First-principles data

Task: estimate the HISS result for an In vacancy near the interface of Al2O3 on cation-terminated In0.5Ga0.5As(001) (9.3 Å into the In0.5Ga0.5As from interface 2, the lower cation-terminated (001) face of In0.5Ga0.5As against Al2O3, at a site bonded to 4 As) (remark: one site in one model; shallow levels aren't counted; the defect moves or rebonds away from this site).
Answer: stable charge with the Fermi level at the VBM of In0.5Ga0.5As 3 e and stable charge with the Fermi level at the CBM of In0.5Ga0.5As -2 e